| compound | symmetry | case | theory | surface energy per unit area [J m⁻²] |
|---|---|---|---|---|
| alpha-SrCN2 | - | (100) face | r2SCAN+rVV10 | 0.54 |
| Ho5Ir3 | P63/mcm | (11-22) surface | r2SCAN meta-GGA | 1.13 |
| LaIr3B2 | P6/mmm | (11-21) face | r2SCAN meta-GGA | 1.74 |
| Y2B2Br | P-6m2 | (0001) face | r2SCAN meta-GGA | 0.72 |